DFT results

[r2SCAN with semicore states] amorphous InGaZnO4 of low density (5.24 g/cm³), In atom (bonded to 5 O at 2.06 to 2.45 Å), defect-free, quenched sample 1 (remark: such values missed their lab check, which had only other elements; a learned potential made the glass; the sign means little, as η is near 1): ¹¹⁵In NQCC (C_Q) = -248 MHz